Computed values

DFT-HSE06 predicts that a neutral silver antisite on the copper site (site 3 of 3) in AgCu<sub>7</sub> in Cmmm, #65 (32-atom cell, Cu-rich) (remark: doubtful: it includes the strain energy of another functional's geometry) has a formation energy of 0.12 eV.
HSE06+D3(BJ) predicts that Cl substituting for S (site 1 of 2) in SnPt3S4Se4 in P-3m1 (1 in 16) has a theoretical maximum gap around the Fermi energy of 0.394 eV and a theoretical gap between the highest occupied and lowest unoccupied levels of 0.000 eV.
DFT-HSE06 predicts that Ba substituting for Sc in AlB2-type ScB2 in P6/mmm (1 in 8) has a ΔE<sub>sub</sub> of 7.65 eV.
DFT-r2SCAN predicts that a neutral missing rhodium atom in perovskite-type ScRh<sub>3</sub>B (35-atom cell) has a density of states within about 0.4 eV of the Fermi energy of 0.479 states/eV per atom.
DFT-HSE06 gives ordered In<sub>0.5</sub>Ga<sub>0.25</sub>Al<sub>0.25</sub>Te(100) surface in C2, #5 (17.6 Å film) an ionization energy of 5.22 eV.
DFT-r2SCAN gives KNaPdS<sub>2</sub>(010) surface in Cmc2<sub>1</sub>, #36 (22.0 Å film) a surface energy of 0.58 J m⁻².
WC predicts that Mg<sub>2</sub>VIn<sub>3</sub>S<sub>8</sub> in R-3m, #166 has a density of states within about 0.4 eV of the Fermi energy of 0.270 states/eV per atom, a spin polarization near the Fermi level of 99.36 % and a maximum local spin moment of 1.875 Bohr magnetons.
DFT-r2SCAN predicts that a vanadium-on-niobium substitution in ordered KTa<sub>0.5</sub>Nb<sub>0.5</sub>O<sub>3</sub> in I4mm, #107 (1 in 4) has a ΔE<sub>sub</sub> of 2.08 eV.
SevenNet-0 (machine-learned potential) predicts that Mg<sub>2</sub>Au<sub>2</sub>Ag in P4/mbm, #127 has a softest optical mode frequency at q = 0 (negative if unstable) of 34.92 cm^-1.
DFT-PBEsol gives a (110) film of Ti4AgZn (about 8 Å thick) (remark: doubtful: the cells may be in different spin or electronic states, so their differences needn't come from the stated change) an E<sub>vac</sub> − E<sub>F</sub> of 4.17 eV.
r²SCAN+D3(BJ) gives a neutral oxygen interstitial in NbMoS<sub>2</sub>Se<sub>2</sub> in Pmm2, #25 (24-atom cell) a largest atomic shift in the host crystal of 0.294 Å.
DFT-r2SCAN gives Ba<sub>3</sub>IrO<sub>6</sub> in C2/m, #12 a formation enthalpy of -2.25 eV per atom.